Simulation summary

## IrAg (P-6m2), on the lattice of IrCu
DFT-r2SCAN results
remark: doubtful
intrinsic resistivity at 300 K: 14.2 μΩ-cm

## AuHf2 (I4/mmm)
DFT-PBEsol results
intrinsic resistivity at 300 K: 27.5 μΩ-cm